Computed values

Q: What does r2SCAN+rVV10 give for B-substituted polar orthorhombic Hf$_{0.5}$Zr$_{0.5}$O$_{2}$ with B on 6.25% of cation sites and 1.56% of the O sites vacant to compensate it (stress-free, Hf$_{15}$Zr$_{15}$B$_{2}$O$_{63}$ SQS supercell, one configuration)?
A: The effective CN of B is 3.0, the d$_{mean}$(B), bond length is 1.382 angstrom, the effective CN of Hf is 6.6, the d$_{mean}$(Hf), bond length is 2.126 angstrom, the effective CN of Zr is 6.5 and the d$_{mean}$(Zr), bond length is 2.136 angstrom.

Q: What does LDA give for the wurtzite polymorph of ZnO (film orientation (0001), biaxial strain -2%, domain state: single) (remark: not checked against measurements)?
A: The elastic modulus C11 is 223 GPa, the elastic modulus C12 is 146 GPa, the elastic modulus C13 is 135 GPa, the elastic modulus C33 is 283 GPa and the elastic modulus C44 is 34 GPa.

Task: estimate the r2SCAN result for Ir on Al's site in wurtzite AlN (P63mc).
Answer: nearest-neighbour Ir–N distance, charge state -1 2.11 angstrom, Ir off-site displacement, q = -1 0.17 angstrom, nearest-neighbour Ir–N distance, charge state -2 2.04 angstrom, Ir off-site displacement, q = -2 0.50 angstrom, nearest-neighbour Ir–N distance, charge state -3 2.09 angstrom and Ir off-site displacement, q = -3 0.56 angstrom

Q: What does unimolecular rate theory on ωB97M-V//PBE0-D3(BJ) give for gaseous Sc(Me-amd)Cp2 (10 Pa in 100 Pa of N2, Me-amd: N,N'-dimethylacetamidinate) (remark: this method missed its lab check on main-group rates; faster routes may be missing)?
A: The log10 of an upper bound on the summed rates of all one-step unimolecular decomposition channels in s⁻¹ at 100 °C is -21.8, the log10 of an upper bound on the summed rates of all one-step unimolecular decomposition channels in s⁻¹ at 200 °C is -14.4, the log10 of an upper bound on the summed rates of all one-step unimolecular decomposition channels in s⁻¹ at 300 °C is -9.5, the log10 of an upper bound on the summed rates of all one-step unimolecular decomposition channels in s⁻¹ at 400 °C is -6.1 and the temperature for an upper-limit total one-step unimolecular decomposition rate of 0.01 s⁻¹ is 575 °C.

Task: estimate the r2SCAN result for an O atom (neighbours Zn at 1.85 Å (which has 3 O), Ga at 1.90 Å (5 O), Ga at 1.95 Å (4 O); 3.53 Å from the defect) at an O vacancy (charge 0; the missing O was bonded to 1 In, 1 Ga and 1 Zn; nearest metals Ga at 1.5 Å, In at 1.9 Å, Zn at 3.0 Å, Zn at 3.4 Å and Zn at 3.7 Å) in reduced-density amorphous InGaZnO$_{4}$ (ρ = 5.24 g cm⁻³) (remark: not checked against measurements; a learned potential made the glass; with the core hole its sign may differ).
Answer: O 1s XPS binding energy shift (initial-state approximation) referenced to the mean of all O sites in the defect-free film 0.47 eV and O 1s BE shift (initial state only, same atom, defective minus pristine) 0.47 eV

Task: estimate the transition-state theory on ωB97M-V//r2SCAN+rVV10 result for bis(ethylcyclopentadienyl)ruthenium adsorbed on a full inhibitor layer of (dimethylamino)dimethyl(octyl)silane (bound by SiMe2(nOct)(NMe2) + H* → SiC10H23* + C2H7N; 0.7 per nm²) on methylated amorphous SiO$_{2}$ as a model for SiOCH, with 2.8 Si–CH$_{3}$ nm⁻² and 1.4 OH nm⁻² (1.45 nm² supercell) (remark: not checked against measurements; one patch of a glass that a learned potential made; the slab may have a lower form; with estimated vibrations).
Answer: Arrhenius activation energy E$_{a}$,des for desorption of the intact molecule, T = 250 °C 0.70 eV, log10(k$_{des}$/s⁻¹) for molecular desorption at 150 °C 9.9, log10(k$_{des}$/s⁻¹) for molecular desorption at 250 °C 11.5 and log10(k$_{des}$/s⁻¹) for molecular desorption at 350 °C 12.6

Q: What does r2SCAN+rVV10 give for monoclinic ZrO$_{2}$ of space group P21/c doped with Gd (12.5% of cation sites) and Ti (6.25% of cation sites), compensated by vacancies on 3.12% of O sites (stress-free, Zr$_{26}$Gd$_{4}$Ti$_{2}$O$_{62}$ SQS supercell, one configuration)?
A: The density is 5.985 g/cc and the effective polar optical phonon frequency is 322 1/cm.

Q: What does scalar-relativistic r2SCAN give for an isolated neutral Be–Ta atom pair (lowest electronic state found, unrestricted calculation)?
A: The ⟨S²⟩ value at R = 0.45 Å is 0.76, the ⟨S²⟩ value at R = 0.5 Å is 0.76, the ⟨S²⟩ value at R = 0.6 Å is 0.76, the ⟨S²⟩ value at R = 0.7 Å is 0.76, the ⟨S²⟩ value at R = 0.8 Å is 0.77 and the ⟨S²⟩ value at R = 0.9 Å is 0.77.

Task: estimate the HSE06 + Boltzmann transport with a constant relaxation time result for hexagonal BaZnSi (P6$_{3}$/mmc) (DFT-r2SCAN optimised crystal structure) (remark: the same calculation in r2SCAN missed its lab check on Hall coefficients for a constant mean free path; the mean Hall coefficient's sign depends on the scattering that is assumed; so anisotropic that a polycrystal's value can lie far from the mean).
Answer: 295 K ordinary Hall coeff. (low field, B along a, − for electrons, + for holes) -13.6 ×10⁻¹⁰ m³/C, ordinary weak-field Hall coefficient at 295 K with the field along the c axis (negative for electron-like carriers) 64.5 ×10⁻¹⁰ m³/C and direction-averaged ordinary low-field Hall coefficient R$_{H}$ at 295 K (negative for electrons) 12.4 ×10⁻¹⁰ m³/C

Task: estimate the r2SCAN result for an In atom (neighbours O at 2.10, 2.14, 2.16, 2.20, 2.38 and 2.47 Å; nearest metal In at 3.17 Å; 4.55 Å from the defect) at an O vacancy (charge +1; the missing O was bonded to 1 In and 2 Ga; nearest metals Ga at 1.7 Å, In at 2.1 Å, Ga at 2.4 Å, Ga at 2.7 Å and Ga at 3.5 Å) in a-InGaO (In:Ga = 3:1) (remark: not checked against measurements; a learned potential made the glass; this method's Ga and In couplings were 30 to 70% too small in two measured radicals; the isotropic part lacks core polarization; this form is never the stable one in HSE06).
Answer: a$_{iso}$(¹¹⁵In) 76.8 MHz, principal hyperfine parameter A$_{ii}$ of ¹¹⁵In (smallest in magnitude) 74.2 MHz, middle eigenvalue of the In-115 hyperfine matrix (ordered by magnitude) 74.5 MHz and A$_{max}$(¹¹⁵In) (hyperfine principal value of largest magnitude) 81.6 MHz

Task: estimate the r2SCAN+rVV10 result for one Nb atom on free-standing monolayer 1T-ZrS2 with one S vacancy in the upper face (where it lands from below) (remark: the spin state depends on the k-mesh).
Answer: Hirshfeld spin population of Nb, N↑ − N↓ 0.15 μB and total magnetisation 1 μB

Q: What does r2SCAN give for amorphous gallium zinc oxide (Ga:Zn = 1:1 in atomic ratio) with interstitial hydrogen (hydroxyl O bridging two Zn at 1.96 and 2.27 Å and one Ga at 2.11 Å, 2.05 Å between H and the next-closest O, defect in the -1 state) (remark: a learned potential made the glass; this method's wavenumbers just missed their lab check)?
A: The harmonic O-H stretching frequency is 3588 1/cm, the R_O-H is 0.974 angstrom and the net Bader charge of H is 0.60 e.